First-principles data

formula & space group & system & functional & remark & result \\
\hline
Fe$_2$CoNi$_2$ & No. 107 & -2.4% uniaxial strain along [001] & PBEsol & - & volume per atom 10.6 A^3/atom \\
W$_2$MoSi$_6$ & No. 12 & - & PET-MAD-S 1.6 (machine-learned potential) & without LO-TO splitting & top zone-centre optical mode 441 cm^-1 \\
Cr$_2$CoGa & No. 225 & at 4.5 GPa & PBE & - & near-Fermi-level density of states (DOS, window half-width ≈ 0.2 eV) 1.072 states/eV per atom; ⟨v$_F$⟩ 1.876 10⁵ m/s; largest local magnetic moment (spin contribution) 2.192 μB \\
BaMnO$_6$SrW & F$\bar{4}$3m & 12 GPa & PBEsol & doubtful: the run may have ended in a false, metastable or unconverged electronic or spin state & magnetization M 0.28 μB/atom \\
In$_8$P$_3$As$_5$ & No. 6 & -2% biaxial strain in the (001) plane & HSE06 & - & calculated smallest direct gap 0.778 eV \\
MgLaAlO$_4$ & No. 107 & - & TPSS & - & hole effective mass (harmonic mean over directions) 1.931 m₀ \\
SnGeSi$_2$O$_8$ & No. 65 & - & PBEsol & - & d$_{max}$ from O to its first coordination shell 2.209 Å \\
CuAu-ordered Ga$_2$AsSb & No. 115 & - & PBEsol+D3(BJ)+SOC & - & enthalpy of formation -0.14 eV atom⁻¹ \\
WTe$_2$ & - & two-dimensional (2D) nanosheet & PBEsol & - & electron affinity χ 3.52 eV \\
Mg$_2$CdZnO$_4$ & No. 6 & - & mBJ & doubtful & hole effective mass (harmonic mean over directions) 1.333 m₀ \\
LaSb5O12 & R-3m & +0.5% biaxial strain in the (0001) plane & LDA & - & CBM effective mass 1.22 m₀ \\
Nb$_2$W$_2$S$_7$Se & No. 6 & -3.6% uniaxial strain along [100] & LDA & doubtful & near-Fermi-level density of states (DOS, window half-width ≈ 0.4 eV) 0.456 states/eV per atom \\
InGaP2 & P3m1 & +1.6% biaxial strain in the (0001) plane & PBE+D3 & - & volume per atom 23.9 A^3/atom \\
Cu$_6$SnMoS$_8$ & No. 6 & +0.5% biaxial strain in the (001) plane & PBEsol & - & strain energy 0.287 meV per atom; direction-averaged in-plane stress σ$_{ip}$ (positive for tension) 0.602 GPa \\
Lu$_3$GaN$_4$ & No. 221 & - & PBE & doubtful: it includes the strain energy of another functional's geometry & enthalpy of formation -1.35 eV atom⁻¹ \\
Al$_2$AsSb & No. 156 & -1% uniaxial strain along [1-100] & LDA & - & average strain perpendicular to the loading direction 0.255 % \\
ScInN$_2$ & No. 156 & - & PBEsol & - & mean electronic dielectric constant ε$_∞$ 9.577 \\
KFe$_2$As$_2$ & No. 139 & -4.5% uniaxial strain along [110] & PBE & - & magnetization M 0.36 μB/atom \\
Ga$_2$ScAlO$_6$ & No. 146 & R3 order with 88% unlike pairs & PBEsol & - & volume per atom 9.9 A^3/atom \\
CdHgTe$_2$ & No. 115 & - & PET-OMat-S (machine-learned potential) & - & volume per atom 36.7 A^3/atom \\
TaAsCl & P-6m2 & P-6m2 order with 0% unlike pairs & PBE & - & calculated VBM–CBM gap 0.00 eV \\
Ti5Pt5Ge3Si2 & R3m & +2.4% biaxial strain in the (0001) plane, other dimensions held & PBEsol & - & hole effective mass (harmonic mean over directions) 0.674 m₀; strain energy 22.73 meV per atom; direction-averaged in-plane stress σ$_{ip}$ (positive for tension) 8.630 GPa \\
SrPbTi$_2$O$_6$ & No. 25 & - & r2SCAN & without LO-TO splitting & top zone-centre optical mode 723 cm^-1 \\
In3GaTe2Se2 & C2 & +0.75% biaxial strain in the (010) plane & PBEsol & - & volume per atom 28.0 A^3/atom \\